Simulation summary

orthorhombic CsAgPuS₃ [Cmcm]
functional: r2SCAN+rVV10
plutonium 5f band centre (filled states only, valence band top at zero): -1.43 eV
n(S 3p) per atom summed over filled states: 4.6
sulfur 3p band centre (filled states only, valence band top at zero): -2.39 eV

trigonal Tl₂PdPt₃S₆ [P-3m1]
functional: r²SCAN
platinum 5d band centre (filled states only, valence band top at zero): -3.19 eV
n(S 3p) per atom summed over filled states: 4.4
sulfur 3p band centre (filled states only, valence band top at zero): -3.66 eV

K2CrP2S7 [C2/m]
functional: r2SCAN+rVV10
sulfur 3p band centre (filled states only, valence band top at zero): -2.51 eV

tetragonal Cs₂UBr₂Cl₄ [I4/mmm]
functional: r2SCAN+U
bromine 4p band centre (filled states only, valence band top at zero): -1.69 eV
n(Cl 3p) per atom summed over filled states: 5.4
chlorine 3p band centre (filled states only, valence band top at zero): -2.46 eV

monoclinic TlOsH₂Br₈ [C2/m]
functional: r2SCAN+rVV10
hydrogen 1s band centre (filled states only, valence band top at zero): -5.55 eV
n(Br 4p) per atom summed over filled states: 5.2
bromine 4p band centre (filled states only, valence band top at zero): -2.25 eV

tetragonal K₂TlInSe₄ [I-4]
functional: r2SCAN+rVV10
indium 5s band centre (filled states only, valence band top at zero): -5.89 eV
n(In 5p) per atom summed over filled states: 1.6
n(Se 4p) per atom summed over filled states: 4.7
selenium 4p band centre (filled states only, valence band top at zero): -1.68 eV

LiTl2RuCl6 [P-3m1]
functional: r2SCAN+rVV10
chlorine 3p band centre (filled states only, valence band top at zero): -3.32 eV

tetragonal Zn₂GeSe₄ [I-42m]
functional: r²SCAN
selenium 4p band centre (filled states only, valence band top at zero): -2.28 eV

monoclinic Cu₂GeSe₃ [Cc]
functional: r²SCAN
selenium 4p band centre (filled states only, valence band top at zero): -4.12 eV

monoclinic KBiGeS₄ [P2₁/c]
functional: r2SCAN+rVV10
germanium 4s band centre (filled states only, valence band top at zero): -9.79 eV
n(Ge 4p) per atom summed over filled states: 2.2
n(S 3p) per atom summed over filled states: 4.7
sulfur 3p band centre (filled states only, valence band top at zero): -1.85 eV

rhombohedral ZnInAsTe [R3m]
functional: r2SCAN+rVV10
arsenic 4s band centre (filled states only, valence band top at zero): -10.55 eV
n(As 4p) per atom summed over filled states: 4.0
arsenic 4p band centre (filled states only, valence band top at zero): -2.42 eV
n(Te 5s) per atom summed over filled states: 1.8
tellurium 5s band centre (filled states only, valence band top at zero): -11.26 eV
n(Te 5p) per atom summed over filled states: 4.8

orthorhombic ZrTe₆Cl₆ [Pbcm]
functional: r2SCAN+rVV10
chlorine 3p band centre (filled states only, valence band top at zero): -2.75 eV